Calculated properties

Formula	Symmetry	System	Method	Remark	e²qQ/h of ²⁷Al [MHz]	Voronoi atomic spin population ρ [electrons]
wurtzite AlN	P63mc	Be on Al's site next to Zn on Al's site, charge -1, spin 1/2, about Cs symmetry, nucleus: Al with 4 N at 1.87 to 1.90 Å, 1.9 Å from the atom with the most spin, mean of 2 alike	r2SCAN on HSE06 geometries	-	3.52	-0.002
theta-Al2O3	-	defect pair of a Mg-for-Al substitution and a missing Al atom, charge -1, spin 3/2, on the Al site with 4 O at a mean 1.77 Å and the Al site with 6 O at a mean 1.93 Å, about Cs symmetry, nucleus: Al with 6 O at 1.82 to 1.95 Å, 4.78 Å from the atom with the most spin, mean of 2 alike	r2SCAN on HSE06 geometries	the ground state is unsure	4.66	-0.006